According to DFT-r2SCAN, a triclinic La₆CN₂(100) slab (P1̄) (10.7 Å slab) has a DOS near EF (about ±0.2 eV) of 0.884 states/eV per atom.